DFT results

With r2SCAN meta-GGA, we obtain for AsCl2F2Rb [C2] (remark: doubtful: the cell and its end members may not have kept one structure) an alloy formation enthalpy from the C2 parent compounds RbAsF4 and RbAsCl4 of 1.004 meV per atom.